DFT results

compound & symmetry & case & method & remark & average DOS within approximately ±0.2 eV of the Fermi level [states/eV per atom] \\
\hline
GeSbTe3 & P21/m & +2.25% shear strain between [010] and [100] & DFT-r2SCAN & doubtful & 0.527 \\